DFT results

Calculations on the (114) surface of chalcopyrite CdSnSb2 with r²SCAN yield a surface energy σ of 0.52 J m⁻².
Calculations on the (311) surface of B1 PbTe with r2SCAN+rVV10 yield a surface energy σ of 0.45 J m⁻².
With r²SCAN, we obtain for Au2TiAl in Fm-3m a net magnetization of 0.00 μ_B/atom.
With r²SCAN, we obtain for Ba3MgTa2O9 in P-3m1 a crystal density of 7.61 g cm⁻³ and a cohesion energy of 6.60 eV per atom. Measurements on it find a density of 7.637 g/cm³ (hexagonal perovskite, ceramic, X-ray density).
With diffusion Monte Carlo on cohesion (with LDA's fixed nodes, against r2SCAN+rVV10), we obtain for SrMg2N2 in P-3m1 a diffusion Monte Carlo correction to the cohesive energy of -0.25 eV per atom.
With r²SCAN, we obtain for MgRh8Sn2 in Immm a compression modulus of 186 GPa.
With HSE, we obtain for Ba3Hf2O7 in I4/mmm a mean atomic volume of 15.8 A^3/atom.
Calculations on YV6Sn6 in P6/mmm with r²SCAN yield a mean atomic volume of 18.4 A^3/atom.
With r2SCAN+rVV10, we obtain for RbNa2P in Pmmn a net magnetization of 0.00 μ_B/atom.
With HSE06 fit to orders, Monte Carlo, we obtain for mullite-type Bi2Fe2Al2O9 (remark: classical, and 26 K with the quantum factor) an antiferromagnetic ordering temperature T_N by HSE06 total-energy mapping of 19 K.
Calculations on Pt5InP in P4/mmm with HSE yield a calculated band gap E_g of 0.00 eV.
With HSE, we obtain for CuInTeS in Cc a calculated band gap E_g of 1.11 eV.
With HSE, we obtain for MnPd3O8 in P2/m a calculated band gap E_g of 1.27 eV.
Calculations on Mn2Co3Al in Cmmm with PBEsol+DMFT at 600 K with a fixed double counting yield a magnetic-ion PDOS normalized to the total DOS at the poorer DMFT gap edge (0 when the gap is absent or determined by a wide band) of 0.00 %.
With HSE, we obtain for NaZnAs in P4/nmm a calculated band gap E_g of 1.28 eV.
With r2SCAN+rVV10, we obtain for CoGa2 in I4/mcm (remark: the magnetic order is undecided) a site magnetic moment (max.) of 1.24 μ_B, a magnetization of 0.30 T, an absolute DOS spin polarization at E_F of 1 % and an energy gain of the FM state over the most stable alternative spin configuration of 5 meV per magnetic atom.